* Ti (P6/mmm): EAM (force field) lowest optical phonon at the zone centre (negative if imaginary) -91.59 cm⁻¹
* triclinic SbP3O4F4 (P1): r²SCAN+D3(BJ) lowest optical phonon at the zone centre (negative if imaginary) 34.55 cm⁻¹
* trigonal GaZn2Sc3 (P-3m1), +1.6% (0001) biaxial strain, out-of-plane dimension fixed: r²SCAN lowest optical phonon at the zone centre (negative if imaginary) 100.5 cm⁻¹
* monoclinic Zn2SnTl2Te4 (C2/m): LDA lowest optical phonon at the zone centre (negative if imaginary) 33.16 cm⁻¹
* antiperovskite AuCa3N, under uniaxial strain of +2.4% in the [001] direction, other dimensions fixed: PET-MAD-S 1.6 (machine-learned potential) lowest optical phonon at the zone centre (negative if imaginary) 58.51 cm⁻¹
* TiAg3Te4 (P-43m): MACE-MPA-0 (machine-learned potential) lowest optical phonon at the zone centre (negative if imaginary) 23.28 cm⁻¹
* trigonal Sn2Pb3MgSe6 (P3m1), [11-20], [1-100] shear strain component = +5.4%: r²SCAN lowest optical phonon at the zone centre (negative if imaginary) 24.49 cm⁻¹
* trigonal Zr2HfS3Se3 (P3m1): r²SCAN+D3(BJ) lowest optical phonon at the zone centre (negative if imaginary) 19.67 cm⁻¹
* tetragonal GaBAs2 (P-4m2), at 9 gigapascals: PBEsol lowest optical phonon at the zone centre (negative if imaginary) 94.43 cm⁻¹, lattice thermal conductivity across the c axis at 300 K 66.72 W/(m K)
* tetragonal ThHfBr8 (I-4m2): r²SCAN lowest optical phonon at the zone centre (negative if imaginary) 18.98 cm⁻¹
* tetragonal AgBaGe3 (I4mm): PET-OMAD-S (machine-learned potential) lowest optical phonon at the zone centre (negative if imaginary) 75.04 cm⁻¹
* GeS2 (Fdd2), -1.6% uniaxial strain along [010]: PET-OMAD-S (machine-learned potential) lowest optical phonon at the zone centre (negative if imaginary) 43.71 cm⁻¹
* orthorhombic GaZnHfMg (Pmmm), at the lattice parameters of MgTiZnGa: r²SCAN lowest optical phonon at the zone centre (negative if imaginary) 134.1 cm⁻¹
* trigonal NbTiZrN3 (P312): PET-OMat-S (machine-learned potential) lowest optical phonon at the zone centre (negative if imaginary) 137.6 cm⁻¹
* orthorhombic Mo4TiNb (Cmmm): HSE06 lowest optical phonon at the zone centre (negative if imaginary) 197.2 cm⁻¹
* trigonal TiNaKF6 (P312), (10-10) in-plane biaxial strain of +1%: r²SCAN lowest optical phonon at the zone centre (negative if imaginary) 57.35 cm⁻¹, mean electronic relative permittivity 1.955, long-wavelength refractive index (mean over directions) 1.398